Calculated properties

ordered Sc0.125Al0.875N in Cm, K_Sc defect, ordered phase of the alloy by HSE06 => distance from the K atom to its nearest neighbour, N (charge -1) 2.26 Å, displacement of the K atom from the lattice site (charge -1) 0.26 Å, distance from the K atom to its nearest neighbour, N (charge -2) 2.33 Å, displacement of the K atom from the lattice site (charge -2) 0.22 Å